Simulation summary

Q: What does r2SCAN+rVV10 give for ZrW2O8 (P-3m1) (remark: elastically unstable)?
A: The calculated density is 5.86 g/cm3.
In the lab, ZrW2O8 (cubic, ordered, P213) shows a density of 5.0345 g/cm³ (0.3 K).